DFT results

indium(III) phosphide, defect pair of a Mg atom occupying an In lattice site and a S atom occupying a P lattice site, charge 0, atom: Mg with 3 P at 2.50 Å and 1 S at 2.53 Å, part of the defect by PBEsol ΔSCF on r2SCAN geometries (remark: such values missed their lab check, which had only other elements; one k-point can split like atoms by about 0.3 eV; the frozen core may make Mg's shifts 10 to 20% too large) => Mg 2p BE shift referenced to the magnesium-on-indium defect with charge -1 0.64 eV